DFT results

Compound; System; Functional; Remark; Favored charge state with the Fermi energy at the 4H-SiC VBM [e]; Defect charge state with the Fermi level at the conduction band edge of 4H-SiC [e]
vacant C site near the interface of SiO2 on 4H-SiC(1-100); 3.7 Å past interface 1 into 4H-SiC, position bonded to 4 silicon atoms; r²SCAN; "one site in one model; shallow levels aren't counted"; 2; -2